r2SCAN+D3(BJ)-ATM gives sodium rhenium chloride (NaReCl6) (R-3) a V/N of 26.0 Å^3/atom.